formula  system  method  remark  result
clean monoclinic HfO₂(-111) slab  Sn atom (in C6H18N3Sn; bonded to 3 N, and to 2 O of the surface) of the adsorbed product of the step Sn(NMe2)4 → Sn(NMe2)3* + NMe2*, 0.76 nm⁻² coverage  PBEsol ΔSCF on r2SCAN+rVV10 geometries  not checked against measurements; the product may have lower forms  Sn 3d5/2 binding energy shift with respect to the Sn atom bonded to 4 N in Sn(NMe2)4 vapour 0.54 eV
pristine TiN (100) facet  Sn atom (bonded to 4 N) of intact adsorbed Sn(NMe2)4, 0.86 nm⁻² coverage  r2SCAN ΔSCF on r2SCAN+rVV10 geometries  not checked against measurements; at best metastable, as a reacted form is lower  core-level Sn 3d5/2 binding-energy shift (relative to Sn bonded to 4 N in gaseous Sn(NMe2)4, after adding the adsorbate-free surface's work function) -1.84 eV; initial-state part of the Sn 3d5/2 shift (relative to Sn bonded to 4 N in gaseous Sn(NMe2)4, after adding the adsorbate-free surface's work function) 0.83 eV; final-state (screening) part of the Sn 3d5/2 shift (relative to Sn bonded to 4 N in gaseous Sn(NMe2)4, after adding the adsorbate-free surface's work function) -2.67 eV